Q: What does PBEsol with the coupling to phonons give for Ba1 Cu1 S4 [P4/m]?
A: The electronic specific heat coefficient γ is 3.58 mJ/(mol K²).

Q: What does r²SCAN+rVV10 give for Ga1 Na1 Te2 [I4/mcm]?
A: The mass per unit volume is 5.10 g/cm3, the E$_{hull}$ (compound itself excluded from the hull) is -6 meV atom⁻¹ and the cohesive energy (E$_{coh}$) is 3.00 eV atom⁻¹.

Q: What does r²SCAN+rVV10 give for Ag2 Sb1 Te4 Tl3 [C2/m]?
A: The wavenumber of the lowest optical phonon at the Γ point is 27 cm-1 and the maximum vibrational wavenumber is 139 cm-1.

Q: What does r²SCAN, from the optical spectrum give for Hf1 N4 Sc1 Ti2 [P6$_{3}$/mmc]?
A: The free-carrier plasma frequency ω$_{p}$ is 3.73 eV.